1. Cs2KCo3Se6 (cesium potassium cobalt selenide) (C2/m, #12): HSE06 ΔHf -0.64 eV atom⁻¹
2. Cd4SnS5 (cadmium tin sulfide) (I4/mmm, #139): rev-vdW-DF2 average DOS within approximately ±0.2 eV of the Fermi level 0.110 states/eV per atom
3. NOCl (P21/c, #14), at 4 GPa: rVV10 longest N bond length in the first coordination shell 1.124 Å, volumetric strain -18.46 %
4. BaSrH3Br (C2/m, #12): r2SCAN cell parameter a 16.60 Å, unit cell dimension b 4.295 Å, cell parameter along the c axis 7.493 Å, crystal density 4.272 g cm⁻³, average nearest-neighbor distance 2.654 Å, cell angle beta (conventional cell) 116.4 deg